Compound & Space group & Case & Functional & Remark & Result \\
\hline
Ti$_3$Mo$_5$ & Imm2 & - & r2SCAN+SOC & - & calculated E$_{gap}$ 0.0 eV \\
LiCuCl$_3$ & Cmc2$_1$ & - & vdW-DF-C09 & - & density of states within about 0.2 eV of the Fermi energy 0.502 states/eV per atom; DOS spin polarization near E$_F$ -32.41 %; highest spin magnetic moment among all atomic sites 0.390 Bohr magnetons \\
VSe & P63/mmc & -2.4% biaxial strain in the (10-10) plane & DFT (PBEsol) & not the ground state & net magnetic moment μ 1.0 μ_B/atom \\
FeCoNi$_2$ & Pmmm & - & r2SCAN meta-GGA & doubtful: it includes the strain energy of another functional's geometry & formation energy from the elements -0.1 eV per atom \\